First-principles data

- Fe2SSe (P21/m), -2% uniaxial strain along [100]: DFT (PBE) longest Fe–neighbour distance in the first coordination sphere 2.743 angstrom, mean transverse normal strain 0.768 %
- NiFeB (Ima2), +2.4% [010] uniaxial strain: DFT (PBEsol) longest Fe–neighbour distance in the first coordination sphere 2.709 angstrom, mean transverse normal strain -0.709 %
- Fe5Co4Ni (Cmmm), +2.4% biaxial strain in the (001) plane: DFT (PBEsol) longest Fe–neighbour distance in the first coordination sphere 2.448 angstrom, lattice strain Δd/d_0 of the (001) planes -3.437 %
- Ni2FeMn (Pmmm), biaxially strained by +0.75% in the (010) plane: DFT (PBEsol) longest Fe–neighbour distance in the first coordination sphere 2.495 angstrom, lattice strain Δd/d_0 of the (010) planes -0.735 %
- orthorhombic iron diselenide, +1.2% [010] uniaxial strain: DFT (PBE) (remark: doubtful) longest Fe–neighbour distance in the first coordination sphere 2.387 angstrom, mean transverse normal strain -0.161 %
- Fe4CoPdNi2 (Amm2): DFT (PBEsol) longest Fe–neighbour distance in the first coordination sphere 2.616 angstrom
- MnP-type FeP (Pnma), +2% biaxial strain in the (001) plane: DFT (PBEsol) (remark: not the ground state) longest Fe–neighbour distance in the first coordination sphere 2.337 angstrom, lattice strain Δd/d_0 of the (001) planes -1.380 %
- MnFeCoNi (Pmm2), -0.8% uniaxial strain along [100]: DFT (PBEsol) longest Fe–neighbour distance in the first coordination sphere 2.506 angstrom, mean transverse normal strain 0.165 %
- NbFeSe4 (Cm), biaxially strained by +0.5% in the (100) plane: PBE+D3(BJ) longest Fe–neighbour distance in the first coordination sphere 2.434 angstrom, lattice strain Δd/d_0 of the (100) planes -0.367 %
- MnFe2Pt3Ni6 (Pmm2), +2.4% biaxial strain in the (100) plane: DFT (PBEsol) longest Fe–neighbour distance in the first coordination sphere 2.637 angstrom, lattice strain Δd/d_0 of the (100) planes -2.811 %
- Fe2Co3Ni3 (Pmmm): DFT (PBEsol) longest Fe–neighbour distance in the first coordination sphere 2.472 angstrom
- Ni7Fe (Cmmm): DFT (PBEsol) longest Fe–neighbour distance in the first coordination sphere 2.458 angstrom
- FeNi3 (Pmmn): DFT (PBEsol) longest Fe–neighbour distance in the first coordination sphere 2.473 angstrom
- Fe3CoPt3Ni5 (Pmm2), -0.75% biaxial strain in the (001) plane: DFT (PBE) longest Fe–neighbour distance in the first coordination sphere 2.701 angstrom, lattice strain Δd/d_0 of the (001) planes 0.859 %
- Ni4Co2FeMn (Pmm2): DFT (PBEsol) longest Fe–neighbour distance in the first coordination sphere 2.473 angstrom
- NiFeMn (Cm), +1.5% [010] uniaxial strain: DFT (PBE) longest Fe–neighbour distance in the first coordination sphere 2.539 angstrom, mean transverse normal strain -0.284 %
- FeAgF4 (Cmmm), -0.5% [100] uniaxial strain: DFT (PBEsol) longest Fe–neighbour distance in the first coordination sphere 2.015 angstrom, mean transverse normal strain 0.170 %
- MnP-type FeAs (Pnma), +1.5% biaxial strain in the (001) plane: DFT (PBEsol) longest Fe–neighbour distance in the first coordination sphere 2.453 angstrom, lattice strain Δd/d_0 of the (001) planes -1.176 %
- CoFeAs2 (Pmn21), biaxially strained by -1.2% in the (001) plane: DFT (PBEsol) longest Fe–neighbour distance in the first coordination sphere 2.900 angstrom, lattice strain Δd/d_0 of the (001) planes 1.118 %
- ZnFe3Na4As4 (Pmm2), +1% [100] uniaxial strain: DFT (PBE) longest Fe–neighbour distance in the first coordination sphere 2.900 angstrom, mean transverse normal strain -0.320 %
- Ni2PtFe (Pmma), -1.2% [100] uniaxial strain: DFT (PBEsol) longest Fe–neighbour distance in the first coordination sphere 2.767 angstrom, mean transverse normal strain 0.361 %
- MnFeCoNi5 (Pmm2), +3.6% biaxial strain in the (001) plane: DFT (PBEsol) longest Fe–neighbour distance in the first coordination sphere 2.566 angstrom, lattice strain Δd/d_0 of the (001) planes -4.386 %
- NiFe3B2 (Fmm2), -2% [001] uniaxial strain: DFT (PBEsol) longest Fe–neighbour distance in the first coordination sphere 2.669 angstrom, mean transverse normal strain 0.653 %
- Ni2FeMo (Pmmm), biaxially strained by +1% in the (001) plane: DFT (PBEsol) longest Fe–neighbour distance in the first coordination sphere 2.568 angstrom, lattice strain Δd/d_0 of the (001) planes -0.643 %
- NiPdFe (Imm2), -2% [010] uniaxial strain: DFT (PBEsol) longest Fe–neighbour distance in the first coordination sphere 2.844 angstrom, mean transverse normal strain 0.945 %
- Ni4Pt4CoFe3 (Pmm2): DFT (PBE) longest Fe–neighbour distance in the first coordination sphere 2.720 angstrom
- Mn3Fe5 (Cmm2), at 6 GPa: DFT (PBEsol) longest Fe–neighbour distance in the first coordination sphere 2.411 angstrom, change in cell volume -2.421 %
- Ga2FeMnF10 (C2/m), biaxially strained by -3% in the (001) plane: DFT (PBE) longest Fe–neighbour distance in the first coordination sphere 1.925 angstrom, lattice strain Δd/d_0 of the (001) planes 2.929 %
- Fe3Co5 (Pmm2), -0.75% uniaxial strain along [001]: DFT (PBE) longest Fe–neighbour distance in the first coordination sphere 2.461 angstrom, mean transverse normal strain 0.206 %
- Fe2PtPd (Cmmm), at 4 GPa: DFT (PBEsol) longest Fe–neighbour distance in the first coordination sphere 2.665 angstrom, change in cell volume -1.795 %
- MnFePtNi (Pmmm), +3% uniaxial strain along [100]: DFT (PBE) longest Fe–neighbour distance in the first coordination sphere 2.659 angstrom, mean transverse normal strain -1.270 %
- FeSbAs (Pmn21), biaxially strained by +1% in the (001) plane: DFT (PBE) longest Fe–neighbour distance in the first coordination sphere 2.606 angstrom, lattice strain Δd/d_0 of the (001) planes -0.332 %